First-principles data

Q: What does r2SCAN give for Ca$_2$Pt$_3$Ge$_5$ in Ibam, no. 72?
A: The resistivity times mean free path along worst axis is 24.5 ×10⁻¹⁶ Ω m².

Q: What does r2SCAN give for Ca$_2$Co$_2$Si$_2$C in C2/m, no. 12?
A: The resistivity times mean free path along worst axis is 61.3 ×10⁻¹⁶ Ω m².

Task: estimate the r2SCAN result for Sc2OsTl in P4/mmm.
Answer: resistivity times mean free path along worst axis 23.1 ×10⁻¹⁶ Ω m²

Task: estimate the r2SCAN result for Y$_2$Au$_2$In$_3$ in C2/m, no. 12.
Answer: resistivity times mean free path along worst axis 27.4 ×10⁻¹⁶ Ω m²

Task: estimate the r2SCAN result for Hf2NiSi2 in C2/m.
Answer: resistivity times mean free path along worst axis 23.4 ×10⁻¹⁶ Ω m²

Q: What does r2SCAN give for Rb$_4$NaF$_6$ in R$\bar{3}$c, no. 167?
A: The resistivity times mean free path along worst axis is 169 ×10⁻¹⁶ Ω m² and the spin polarisation of current is -100 %.

Task: estimate the r2SCAN result for Y$_2$Ni$_{16}$Al in R3m, no. 160.
Answer: resistivity times mean free path along worst axis 18.4 ×10⁻¹⁶ Ω m² and spin polarisation of current 57 %

Q: What does r2SCAN give for Ir$_4$PdGa$_5$ in P4/mmm, no. 123?
A: The resistivity times mean free path along worst axis is 17.4 ×10⁻¹⁶ Ω m².